Calculated properties

Task: estimate the r²SCAN result for MnFe3 (space group No. 123).
Answer: net moment 1.9 μB per atom

Q: What does GGA-PBE give for LiCrPBr (space group No. 156) ((0001)-plane biaxial strain: +4.5%)?
A: The net moment is 0.8 μB per atom.

Task: estimate the GGA-PBEsol result for perovskite-type Mn4C (space group Pm-3m) (-3% biaxial strain in the (111) plane) (remark: doubtful).
Answer: net moment 0.0 μB per atom

Task: estimate the GGA-PBE result for RbLaMn4As4 (space group No. 12).
Answer: net moment 0.0 μB per atom

Task: estimate the GGA-PBE result for Mn3Co3AsSbP (space group No. 174) (pressurized to 5 GPa).
Answer: net moment 1.0 μB per atom

Task: estimate the GGA-PBE result for Hf2CoNi3Si4 (space group No. 21) ((001)-plane biaxial strain: +0.75%).
Answer: net moment 0.1 μB per atom

Q: What does GGA-PBE give for NbMoO5 (space group Amm2) (-1.5% uniaxial strain along [001])?
A: The net moment is 0.1 μB per atom.

Q: What does LDA+U give for InTiF4 (space group P-43m)?
A: The net moment is 0.2 μB per atom.